With r2SCAN+rVV10, we obtain for non-crystalline tin-arsenic-selenium (7 at.% Sn, 25 at.% As and 68 at.% Se) (remark: a learned potential made the glass) a density ρ of 4.506 g/cm^3, an elastic modulus of 15.214 GPa, a mean coordination number of 2.407, a bond length (mean) of 2.453 Å and a ΔE$_f$ of -0.076 eV per atom.
Calculations on amorphous In51Sn36Ga13 oxide with r2SCAN+rVV10 (remark: a learned potential made the glass) yield a density ρ of 6.541 g/cm^3, an elastic modulus of 117.378 GPa, an average number of nearest neighbors per cation of 5.596, a bond length (mean) of 2.093 Å and a ΔE$_f$ of -1.803 eV per atom.
With r2SCAN+rVV10, we obtain for non-crystalline Zn$_{35.8}$In$_{11.3}$O$_{52.8}$ (remark: a learned potential made the glass) a density ρ of 6.048 g/cm^3, an elastic modulus of 99.531 GPa, an average number of nearest neighbors per cation of 4.433, a bond length (mean) of 2.032 Å and a ΔE$_f$ of -1.600 eV per atom.
Calculations on non-crystalline silicon-tellurium-sulfur (29 at.% Si, 39 at.% Te and 32 at.% S) with r2SCAN+rVV10 (remark: a learned potential made the glass) yield a density ρ of 3.47 g/cm^3.
With r2SCAN+rVV10, we obtain for non-crystalline In$_{31.7}$Sn$_{6.9}$O$_{61.4}$ (remark: a learned potential made the glass) a density ρ of 6.841 g/cm^3, an elastic modulus of 109.643 GPa, an average number of nearest neighbors per cation of 5.645, a bond length (mean) of 2.140 Å and a ΔE$_f$ of -1.784 eV per atom.
Calculations on amorphous Al61P28Si11 oxide with r2SCAN+rVV10 (remark: a learned potential made the glass) yield a density ρ of 2.668 g/cm^3, an elastic modulus of 89.381 GPa, an average number of nearest neighbors per cation of 4.241, a bond length (mean) of 1.702 Å and a ΔE$_f$ of -2.934 eV per atom.
With r2SCAN+rVV10, we obtain for non-crystalline Si$_{20.1}$B$_{15.8}$O$_{64}$ (remark: a learned potential made the glass) a density ρ of 2.056 g/cm^3, an elastic modulus of 41.872 GPa, an average number of nearest neighbors per cation of 3.560, a bond length (mean) of 1.524 Å and a ΔE$_f$ of -2.789 eV per atom.
With r2SCAN+rVV10, we obtain for non-crystalline HfO2-TiO2 (33 mol% TiO2, balance HfO2) (remark: a learned potential made the glass) a density ρ of 7.797 g/cm^3, an elastic modulus of 145.887 GPa, an average number of nearest neighbors per cation of 6.235, a bond length (mean) of 2.060 Å and a ΔE$_f$ of -3.588 eV per atom.
Calculations on non-crystalline arsenic-tellurium-selenium (29 at.% As, 33 at.% Te and 38 at.% Se) with r2SCAN+rVV10 (remark: a learned potential made the glass) yield a density ρ of 4.945 g/cm^3, an elastic modulus of 15.489 GPa, a mean coordination number of 2.343, a bond length (mean) of 2.547 Å and a ΔE$_f$ of 0.038 eV per atom.
Calculations on amorphous nickel-yttrium-silicon (56 at.% Ni, 36 at.% Y and 8 at.% Si) with DFT (r2SCAN) (remark: a learned potential made the glass) yield a density ρ of 6.40 g/cm^3.
Calculations on non-crystalline Ta$_{16.5}$Hf$_{7.6}$Zr$_{6.4}$O$_{69.4}$ with r2SCAN+rVV10 (remark: a learned potential made the glass) yield a density ρ of 7.63 g/cm^3.
With r2SCAN+rVV10, we obtain for non-crystalline Ta$_{19.1}$Y$_{6.6}$Si$_{5.6}$O$_{68.8}$ (remark: a learned potential made the glass) a density ρ of 6.222 g/cm^3, an elastic modulus of 82.924 GPa, an average number of nearest neighbors per cation of 5.453, a bond length (mean) of 2.002 Å and a ΔE$_f$ of -3.167 eV per atom.